DFT results

According to PBE+D3(BJ), a Sb substitutional on Se in TaWS$_{3}$Se [#156] (1 out of 4) has a ΔE$_{sub}$ of 2.1 eV.

According to r²SCAN+D3(BJ)-ATM, a (010) slab of ordered Mg$_{0.6}$Cd$_{0.4}$O [#71] (slab thickness = 6.7 Å) has an electron affinity χ of 3.0 eV.

According to PBEsol, Li$_{4}$CaCdGe$_{2}$ [#166] has a density of electronic states g(E) within roughly 0.4 eV on either side of the Fermi level of 0.254 states/eV per atom.

According to HSE06@PBE, a (100) slab of ordered Ga$_{0.2}$Al$_{0.8}$P [#82] (slab thickness = 4.3 Å) has a VBM depth below vacuum of 6.2 eV.

According to PBEsol, the (010) surface of Ge2BiSbTe5 [Cm] (9.1 Å film) has an average nearest-neighbour interatomic distance of 2.804 Å, a slab thickness d between the centres of the outermost atoms of 6.681 Å and a minimum distance between any two atoms of 2.686 Å.

According to PBEsol, a (11$\bar{2}$0) slab of gallium(III) sulfide [#148] (slab thickness = 6.2 Å) (remark: doubtful: it includes the strain energy of another functional's geometry) has a specific surface energy of 0.2 J m-2.

At the PBE level, a (010) slab of B$_{3}$AlP$_{2}$As$_{2}$ [#8] (slab thickness = 3.4 Å) (remark: doubtful: it includes the strain energy of another functional's geometry) shows a specific surface energy of 0.6 J m-2.

According to PBEsol, a (10$\bar{1}$0) slab of 4H-silicon carbide (10.7 Å thick hydrogen-passivated film) has an electron affinity χ of 2.5 eV.